Within LAK + Landauer transport, C at the asymmetric 61.9° grain boundary (1 -5 5)/(-7 -1 1) (Σ17) in bcc Mo (putative ground state, 5.64 solutes/nm²) (remark: the same calculation in r2SCAN missed its lab check on pure metals' clean boundaries; a lower structure may exist) is found to have a ΔRA relative to the clean boundary of 0.357 fΩ m², a RA of 1.38 fΩ m², a R̄ (incident from (1 -5 5) grain) of 60.5 %, a R̄ (incident from (-7 -1 1) grain) of 62.8 % and a conductance per area from the Landauer formula of 0.4463 ×10¹⁵ S/m². Within r2SCAN + Landauer transport, Mo at the Σ7 [0001] symmetric tilt grain boundary with (21-30) boundary plane in hcp Ru (on Ru sites, solute coverage 1.64 atoms/nm²) (remark: this method missed its lab check on pure metals' clean boundaries; may not be converged) is found to have a ΔRA relative to the clean boundary of 0.034 fΩ m², a RA of 0.610 fΩ m², a mean electron reflectivity of 47.2 % and a conductance per area from the Landauer formula of 0.7743 ×10¹⁵ S/m². the Ti-containing symmetric tilt CSL boundary Σ13 (431)[-111] in fcc-Cu (on Cu sites, solute coverage 1.02 atoms/nm²) was studied in PBEsol + Landauer transport (remark: the same calculation in r2SCAN missed its lab check on pure metals' clean boundaries; may not be converged), where its ΔRA relative to the clean boundary equals 0.136 fΩ m², its RA equals 0.276 fΩ m², its mean electron reflectivity equals 24.2 % and its conductance per area from the Landauer formula equals 0.8774 ×10¹⁵ S/m².